Computed values

SiMe4 adsorbed on GaN(0001), with OH on three in four of the top Ga atoms and H2O on the rest, coverage 0.95 per nm², intact / r2SCAN+rVV10 (remark: not checked against measurements; the slab has an unscreened polarization field; the surface is metastable, as it has a lower form) / adsorption energy (negative if bound): -0.38 eV
bare Al(111) slab, N atom (bonded to 2 C and Ti, and to Al of the surface; one of 2 alike) of intact adsorbed Ti(NMe2)4, coverage 0.91 per nm² / PBEsol ΔSCF on r2SCAN+rVV10 geometries (remark: not checked against measurements; partly dissociated, with a bond stretched by over 18%) / core-level N 1s binding-energy shift (relative to N bonded to 2 C and Ti in gaseous Ti(NMe2)4, after adding the adsorbate-free surface's work function): -0.15 eV
F on O's site in amorphous In-Ga-Zn oxide (In:Ga:Zn = 4:2:3) / HSE06 (remark: a learned potential made the glass; not checked against measurements; some of the neutral vacancies are shallow in r2SCAN, and may ionise in a larger cell) / standard deviation over sites of the Fermi level, counted upwards from the conduction band minimum, at which the ion takes two electrons and parts into a neutral O vacancy and a distant ion (charge +1): 0.15 eV
adsorbed Si$_3$H$_8$ splitting into adsorbed SiH$_3$SiH$_2$ and adsorbed SiH$_3$ on the Si-terminated (110) facet of Mo$_3$Si, precovered with 3.0 CO nm⁻², 1.35 nm² cell / harmonic transition-state theory on optB88-vdW//rev-vdW-DF2 (remark: the same calculation in rev-vdW-DF2 missed its lab check on clean surfaces' barriers) / log10 of the reaction probability per collision from the gas (300 °C, if the layer doesn't block it): 0.0
BN (F-43m), C on B's site, net spin 1 μB at charge 0 and 0 μB at charge -1 / HSE06 (remark: one charge is never the lowest (negative U); such values missed their lab check) / relaxation energy (charge 0, from the geometry of charge -1): 3.18 eV / Huang Rhys factor (charge 0, from the geometry of charge -1): 30 / effective phonon energy (charge 0, along the 0/-1 configuration coordinate): 104 meV / relaxation energy (charge -1, from the geometry of charge 0): 1.11 eV / Huang Rhys factor (charge -1, from the geometry of charge 0): 11 / effective phonon energy (charge -1, along the 0/-1 configuration coordinate): 100 meV
bixbyite In$_2$O$_3$ (Ia$\bar{3}$), $\mathrm{Zn_{In}}$-$\mathrm{Zn_{In}}$, in its lowest form at each charge / DD-r2SCAN (remark: not checked against measurements) / lowest principal value of the elastic dipole (positive if it expands the crystal) (charge 0): -13.1 eV / middle principal value of the elastic dipole (positive if it expands the crystal) (charge 0): -7.0 eV / highest principal value of the elastic dipole (positive if it expands the crystal) (charge 0): -2.4 eV
gas-phase reaction HfFI$_3$ + HF → HfF$_2$I$_2$ + HI / transition-state theory with Eckart tunneling on PBE0-D3(BJ)//ωB97X-D3(BJ) (remark: the same calculation in ωB97M-V missed its lab check on rates) / log10 of the rate constant in cm³ molecule⁻¹ s⁻¹ (100 °C, high-pressure limit): -12.9 / log10 of the rate constant in cm³ molecule⁻¹ s⁻¹ (200 °C, high-pressure limit): -12.8 / log10 of the rate constant in cm³ molecule⁻¹ s⁻¹ (300 °C, high-pressure limit): -12.7 / log10 of the rate constant in cm³ molecule⁻¹ s⁻¹ (400 °C, high-pressure limit): -12.6
adsorbate-free rutile TiO$_2$(110), reaction InMe3 → InMe2* + Me* (dissociative adsorption), 1.15 nm² cell / RPBE//r2SCAN+rVV10 (remark: r2SCAN+rVV10 missed its lab check on barriers; sensitive to the slab's thickness) / activation barrier (from the adsorbed state): 0.07 eV / transition-state energy (relative to the separated reactants): 0.44 eV / reverse barrier: 0.35 eV / overall barrier (largest rise from any state to a later one): 0.44 eV
Si–N bond cleavage in the silicon nitride cluster model Si(NH$_2$)F$_2$-N(SiH$_3$)$_2$ by HF with HCl in aqueous solution, 3 further explicit waters, etchant at 1 mol/L, its parts already together, associative path / PBE0-D3(BJ)/SMD//B3LYP-D4 (remark: this method missed its lab check; the change with temperature is unreliable; a structure keeps a stray imaginary mode; probably overstates the barrier, as another protonated group would leave first; ωB97M-V's Si-N barriers are far below those from measured etch rates) / log10 of the Eyring rate per bond in s⁻¹ (80 °C, 1 mol/L of preassociated etchant): 8.4
am-Al$_2$O$_3$ with a surface F concentration of 7.2 at./nm², surface Al atom (bonded to F and 4 O, and to N of the adsorbate; 1.7 Å below the adsorbate-free surface's top heavy atom) beside intact adsorbed SiMe2(NMe2)2, coverage 0.90 per nm² / PBEsol ΔSCF on r2SCAN+rVV10 geometries (remark: its lab check passed, but had no case like this; one small patch, and a learned potential made the glass; the surface is metastable, as it has a lower form; its calibration, in a metal, may not carry over) / core-level Al 2p3/2 binding energy (from the vacuum level of the adsorbate-free surface, calibrated to one measured line): 81.43 eV
the gas-phase reaction Hf(CH3)2Cp2 + SiH(NH2)3 → HfH(CH3)2Cp + Si(NH2)3(cyclo[CHCHCHCHCH]), second reactant: a molecular model of a hydride on nitride; surface modeled: silicon nitride / ωB97M-V//ωB97X-D3(BJ) (remark: not checked against measurements) / reaction enthalpy at 298 K: 176.9 kJ/mol / Gibbs energy of reaction at 100 °C and 1 bar: 158.1 kJ/mol / Gibbs energy of reaction at 200 °C and 1 bar: 153.7 kJ/mol / Gibbs energy of reaction at 300 °C and 1 bar: 149.3 kJ/mol / Gibbs energy of reaction at 400 °C and 1 bar: 144.9 kJ/mol
cubic RuSi (Pm$\bar{3}$m), $\mathrm{Ag_{Ru}}$ defect / RPBE on r2SCAN geometries (remark: not checked against measurements; may not be converged with the cell's size) / solution energy (against bulk Ag and bulk Ru): 3.73 eV
cubic HfC (Fm$\bar{3}$m), $\mathrm{Al_{C}}$ defect, rich limits set by the pure elements or spontaneous vacancies, ignoring other compounds / RPBE on r2SCAN geometries (remark: not checked against measurements) / solution energy (Hf-rich, Al from bulk Al): 3.71 eV / solution energy (C-rich, Al from bulk Al): 4.83 eV
amorphous HfO$_2$ with an unpassivated surface, ligand transfer O* + BF3 → O-BF2* + F*, which hands F to a top Hf atom (originally bonded to 5 O), 1.19 nm² cell / ωB97M-V//r2SCAN+rVV10 (remark: not checked against measurements; one patch of a glass that a learned potential made) / reaction energy (from the separated reactants to the product): -2.78 eV / reaction energy (from the separated reactants to the product, at the best site found): -3.58 eV
substitutional boron on an ruthenium site in a-Ru$_{72}$B$_{28}$, mean over sites / RPBE on r2SCAN geometries (remark: not checked against measurements; a learned potential made the glass; sites were chosen for an easy hop of the host's atom) / barrier to hop into a neighbouring Ru vacancy: 0.95 eV
monoclinic ZrO2 (P21/c), Sr on Zr's site next to interstitial H, charge -1 / r2SCAN / Bader charge of Zr (one atom 4.4 Å from the defect's centre): 2.65 e